formula, symmetry, system, method, remark, formation energy per atom [eV per atom]
Al2Ga2SiO8, No. 12, -, DFT (PBEsol), -, -2.60
Zn3S2Se, No. 156, P3m1 order with 33% unlike pairs, PBEsol+D3(BJ), -, -0.77
BaZrNi10, No. 191, -, PET-OMat-S (machine-learned potential), -, -0.05
HfZrO4, No. 166, -, DFT (PBEsol), -, -3.57
SnGeSe2, No. 8, -, MACE-MPA-0 (machine-learned potential), doubtful, -0.32
Co2InSb, No. 4, -, DFT (PBEsol), doubtful: it includes the strain energy of another functional's geometry, 0.28
HfSn3O8, No. 115, -, SevenNet-0 (machine-learned potential), -, -2.04
TaMo3C4, No. 65, -, TPSS, doubtful: it includes the strain energy of another functional's geometry, -0.11
Y2Bi2AsCl, No. 156, -, r²SCAN+D3(BJ), -, -0.84
GeHfO4, Cmmm, -, SevenNet-0 (machine-learned potential), -, -2.56
TaZr3C2Ge2, No. 35, -, TPSS, doubtful: it includes the strain energy of another functional's geometry, -0.09
WMo3STe7, No. 6, -, MACE-MPA-0 (machine-learned potential), doubtful: it includes the strain energy of another functional's geometry, -0.27